Calculated properties

| formula | space group | method | result |
|---|---|---|---|
| triclinic Pd2RhSe4 | P-1, No. 2 | DFT-r2SCAN | formation energy from the elements -0.36 eV per atom |
| NaBaFeAmO6 | F-43m | DFT-HSE06 | computed energy gap 1.61 eV |
| tetragonal ZrNb2Mn3 | P4/mmm, No. 123 | DFT-r2SCAN | electronic density of states at the Fermi level N(EF) 0.87 per eV per atom |
| tetragonal PtBi4 | I41/a, No. 88 | r2SCAN+rVV10 | volume 28.7 Å3/atom |